First-principles data

According to r2SCAN meta-GGA, tetragonal K2PI5 [I4mm] has a mean electronic dielectric constant ε∞ of 4.268, a static refractive index n(0) averaged over directions of 2.066 and an optical birefringence (extraordinary minus ordinary) of -0.312.
According to r2SCAN meta-GGA, La4Se3SF4 [Fmm2] has a mean electronic dielectric constant ε∞ of 5.658 and a static refractive index n(0) averaged over directions of 2.379.
At the r²SCAN+D4 level, wurtzite-derived Zn2PN3 ((010) biaxial strain, ε = +1%) shows a mean electronic dielectric constant ε∞ of 5.048 and a static refractive index n(0) averaged over directions of 2.247.
According to DFT (PBEsol), orthorhombic Al5GaP3As3 [Pmm2] (remark: doubtful) has a mean electronic dielectric constant ε∞ of 9.430 and a static refractive index n(0) averaged over directions of 3.071.